formula, system, method, remark, "fluorine binding energy with respect to interstitial F 5.4 Å into amorphous In3GaZn2O8 (positive = bound), Fermi level at the valence-band maximum of amorphous In3GaZn2O8 [eV]", "E_b(F) referenced to F interstitial 5.4 Å inside a-In3GaZn2O8, bound > 0, E_F = midgap of a-In3GaZn2O8 [eV]", "binding energy (positive if bound) relative to interstitial F 5.4 Å into the amorphous In3GaZn2O8, Fermi level at the CBM of amorphous In3GaZn2O8 [eV]"
V_O + F near the interface of a-HfO2 on a-In3GaZn2O8, 0.5 Å into the amorphous In3GaZn2O8 from interface 2, HSE06 hybrid DFT, one site in one model; the defect moves or rebonds away from this site; a lower structure may be missing; not checked against measurements, -1.20, 1.06, 1.59